| crystal | case | functional | remark | ⟨τ_ph-def⁻¹⟩ at 2 THz [ns⁻¹] | ⟨τ_ph-def⁻¹⟩ at 3 THz [ns⁻¹] | ⟨τ_ph-def⁻¹⟩ at 4 THz [ns⁻¹] | ⟨τ_ph-def⁻¹⟩ at 6 THz [ns⁻¹] | ⟨τ_ph-def⁻¹⟩ at 8 THz [ns⁻¹] | ⟨τ_ph-def⁻¹⟩ at 12 THz [ns⁻¹] |
|---|---|---|---|---|---|---|---|---|---|
| wurtzite AlN | substitutional Zn impurity at the Al site, defects of charge -1 at 1 × 10²⁰ cm⁻³, no scattering by free electrons or holes | HSE06 (partly with r2SCAN force constants) + T-matrix and Boltzmann transport | the same calculation in r2SCAN missed its lab check on dopants that give free carriers; the defect's scattering is probably a little low | 0.45 | 4.3 | 48 | 120 | 75 | 94 |